When PtPd5As in P4/mmm is calculated with HSE, the density of states within about 0.4 eV of the Fermi level is 0.448 states/eV per atom. When a neutral Fe vacancy (site 2 of 3) in Fe5Al2 in R-3m (28-atom cell) is calculated with r²SCAN, the density of states within about 0.4 eV of the Fermi level is 0.574 states/eV per atom, the spin polarisation near the Fermi level is -38.89 %, the net spin moment of the cell is 47.05 μB and the largest spin moment on one atom is 2.812 μB. We ran HSE on NiPdCu4Si2 in Cmmm and found that its density of states within about 0.4 eV of the Fermi level is 0.240 states/eV per atom. We ran LDA on Ru3Al2Ge in No. 10 and found that its density of states within about 0.4 eV of the Fermi level is 0.582 states/eV per atom. When a substitutional Mg impurity at the Pd site (Mg_Pd) in CsCl-type PdAl (1 in 16) is calculated with HSE, the density of states within about 0.4 eV of the Fermi level is 0.269 states/eV per atom. When Ti6PdSn in No. 200 is calculated with optB88-vdW, the density of states within about 0.4 eV of the Fermi level is 1.260 states/eV per atom. When a neutral Ga vacancy defect (Vac_Ga) in Ir7Ga in No. 225 (32-atom cell) is calculated with optB88-vdW (remark: doubtful), the density of states within about 0.4 eV of the Fermi level is 0.849 states/eV per atom. When a substitutional Au impurity at the Ni site (Au_Ni) in Mg4NiCu2 in No. 166 (1 in 4) is calculated with r2SCAN+rVV10, the density of states within about 0.4 eV of the Fermi level is 0.342 states/eV per atom. When a substitutional Na impurity at the Zr site (Na_Zr) (9-fold site) in Zr3Ga5 in No. 63 (1 in 12) is calculated with GGA-PBEsol, the density of states within about 0.4 eV of the Fermi level is 0.406 states/eV per atom. We ran BEEF-vdW on a neutral Al vacancy defect (Vac_Al) (13-fold site) in LaIr2CoAl4 in No. 166 (32-atom cell) and found that its density of states within about 0.4 eV of the Fermi level is 0.557 states/eV per atom. When a neutral Ag antisite on the In site (Ag_In) in ZrAg2In in No. 99 (32-atom cell) is calculated with r²SCAN, the density of states within about 0.4 eV of the Fermi level is 0.604 states/eV per atom. We ran r²SCAN on FeRu2Co5Ni2 in Cm and found that its density of states within about 0.4 eV of the Fermi level is 0.950 states/eV per atom, its spin polarisation near the Fermi level is -34.44 % and its largest spin moment on one atom is 2.670 μB. When MgLaCu in No. 189 is calculated with r²SCAN, the density of states within about 0.4 eV of the Fermi level is 0.821 states/eV per atom. When a neutral Hf vacancy (12-fold site) in Hf2Zr2O in P4/mmm (40-atom cell) is calculated with HSE, the density of states within about 0.4 eV of the Fermi level is 0.571 states/eV per atom. We ran HSEsol on AgSbSe3 in No. 12 and found that its density of states within about 0.4 eV of the Fermi level is 0.369 states/eV per atom. When a neutral Sr antisite on the Zn site (Sr_Zn) in SrIrZnO5 in No. 15 (32-atom cell) is calculated with MS1 (remark: doubtful: the cells may be in different spin or electronic states, so their differences needn't come from the stated change), the density of states within about 0.4 eV of the Fermi level is 0.491 states/eV per atom, the spin polarisation near the Fermi level is -3.54 %, the net spin moment of the cell is 6.764 μB and the largest spin moment on one atom is 1.263 μB. We ran r²SCAN on dizirconium silicide in No. 157 and found that its density of states within about 0.4 eV of the Fermi level is 0.736 states/eV per atom. We ran BEEF-vdW on Y2Cu2GeSn in No. 156 (remark: doubtful) and found that its density of states within about 0.4 eV of the Fermi level is 0.217 states/eV per atom. We ran optB88-vdW on Hf3In5 in No. 65 and found that its density of states within about 0.4 eV of the Fermi level is 0.526 states/eV per atom. We ran GGA-PBEsol on Sc4IrNi2Cu in No. 166 and found that its density of states within about 0.4 eV of the Fermi level is 0.608 states/eV per atom, its shear modulus (Hill average) is 55.95 GPa, its Young's modulus (Hill average) is 146.1 GPa, its elastic constant C11 is 202.1 GPa, its elastic constant C12 is 89.61 GPa and its elastic constant C13 is 85.44 GPa. We ran r²SCAN on a substitutional Pb impurity at the Pd site (Pb_Pd) in delta-Pd2Al3 (8.33% Pb) and found that its density of states within about 0.4 eV of the Fermi level is 0.195 states/eV per atom. We ran TM on a neutral Te vacancy (site 2 of 2) in Hf3Se4Te2 in P3m1 (36-atom cell) and found that its density of states within about 0.4 eV of the Fermi level is 0.281 states/eV per atom. We ran r²SCAN on a substitutional As impurity at the Ti site (As_Ti) (next to 10 Pd and 4 Ti) in Ti3Pd5 in No. 123 (1 in 12) and found that its density of states within about 0.4 eV of the Fermi level is 0.757 states/eV per atom. We ran r²SCAN on a substitutional Ti impurity at the Zr site (Ti_Zr) in ZrTaC2 in No. 166 (1 in 8) and found that its density of states within about 0.4 eV of the Fermi level is 0.250 states/eV per atom.